[r2SCAN+rVV10] a free-standing (111) film of 2 cation layers cut from polar orthorhombic (Pca21) HfO2, polar axis c, with 1 × (F⁻ added on the positive face and O replaced by F on the negative face) per 45 Å² cell (remark: not checked against measurements): surface stress f along the 7.11 Å cell axis (f > 0 for tension) = 3.71 N/m, surface stress perpendicular to the 7.11 Å cell edge (tensile positive) = 3.17 N/m, unsigned shear surface stress along the cell's 7.11 Å side = 0.09 N/m